At the LDA level, a 2D slab of indium(II) selenide (two layers, turned 180°, Se over a hollow) shows an electron affinity χ of 4.7 eV.

At the r²SCAN+SOC level, a sheet of ScGe2SbS5 (remark: doubtful) shows an E_vac − E_VBM of 6.5 eV.